DFT results

Q: What does PET-MAD-S 1.6 (machine-learned potential) give for TiWO4 in I-4m2 (+2% biaxial (001) strain at constant perpendicular cell length) (remark: without LO-TO splitting)?
A: The highest-frequency Γ mode without LO–TO splitting is 574 cm^-1.

Q: What does PET-OMat-S (machine-learned potential) give for GeHf2N4 in P21/m (remark: without LO-TO splitting)?
A: The highest-frequency Γ mode without LO–TO splitting is 849 cm^-1.

Task: estimate the DFT-PBEsol result for NbAlO4 in P-4m2 (remark: without LO-TO splitting).
Answer: highest-frequency Γ mode without LO–TO splitting 731 cm^-1

Task: estimate the DFT-PBEsol result for ordered Ga0.5Al0.5Bi in P-4m2 (sheared by +4.5% between the [100] and [001] axes) (remark: without LO-TO splitting).
Answer: highest-frequency Γ mode without LO–TO splitting 286 cm^-1

Q: What does Tersoff (force field) give for Ge2Si in Imm2 (at 4 GPa) (remark: without LO-TO splitting)?
A: The highest-frequency Γ mode without LO–TO splitting is 469 cm^-1.

Task: estimate the DFT-r2SCAN result for ordered Sc0.5Al0.5N in P4/mmm (+1.6% biaxial (110) strain at constant perpendicular cell length) (remark: without LO-TO splitting).
Answer: highest-frequency Γ mode without LO–TO splitting 618 cm^-1

Q: What does revPBE+D3(BJ) give for InAlPAs in P3m1 (-2.4% biaxial strain in the (0001) plane, other dimensions held) (remark: without LO-TO splitting)?
A: The highest-frequency Γ mode without LO–TO splitting is 433 cm^-1.

Q: What does DFT-PBEsol give for LiAgCl2 in R-3m (under uniaxial strain of +1% in the [0001] direction) (remark: without LO-TO splitting)?
A: The highest-frequency Γ mode without LO–TO splitting is 281 cm^-1.